Calculated properties

Within rev-vdW-DF2, the step HCHO* → HCO* + H* on TMM-precovered Ru(0001) (2.9 TMM/nm²) (1.02 nm² cell, tmm: trimethylenemethane) is found to have a d_TS(C-H), breaking bond of 1.62 Å, an abs(ν_imag) at the TS, rigid slab of 665 cm⁻¹, a net atomic Bader charges summed over the adsorbate in the transition state of -0.69 e and a zero-point vibrational energy correction to the forward reaction barrier of -0.10 eV.
the reaction cyclo[CH2CH2CH2CH2CH2]* → cyclo[CH2CH2CH2CH2CH]* + H* on Co/Si-terminated CoSi2(110) was studied in rev-vdW-DF2, where its d_TS(C-H), breaking bond equals 1.76 Å, its abs(ν_imag) at the TS, rigid slab equals 714 cm⁻¹, its net atomic Bader charges summed over the adsorbate in the transition state equals -0.24 e and its zero-point vibrational energy correction to the forward reaction barrier equals -0.12 eV.
Within rev-vdW-DF2, the splitting of surface-bound HCOOH into surface-bound COOH and H on the iridium (111) surface already carrying 1.2 ethylcyclopentadienyl ligands per square nanometer (cell cross-section 1.61 nm^2) is found to have a d_TS(C-H), breaking bond of 1.18 Å, an abs(ν_imag) at the TS, rigid slab of 106 cm⁻¹, a net atomic Bader charges summed over the adsorbate in the transition state of -0.40 e and a zero-point vibrational energy correction to the forward reaction barrier of -0.06 eV.
the reaction Cu(acac)2* → Cu(CH3C(O)CHC(CH2)O)(acac)* + H* on Al-terminated θ-CuAl2(001) precovered with 16.4 H per nm² (1.83 nm² cell, acac: acetylacetonate) was studied in rev-vdW-DF2 (remark: the barrier may be too high, as the path starts above the reactants' lowest state; the surface itself rearranges; the layer rearranges into a higher form than its reference, and a lower one may exist; may include a further rebuilding of the surface), where its d_TS(C-H), breaking bond equals 1.61 Å, its abs(ν_imag) at the TS, rigid slab equals 872 cm⁻¹, its net atomic Bader charges summed over the adsorbate in the transition state equals -2.54 e and its zero-point vibrational energy correction to the forward reaction barrier equals -0.15 eV.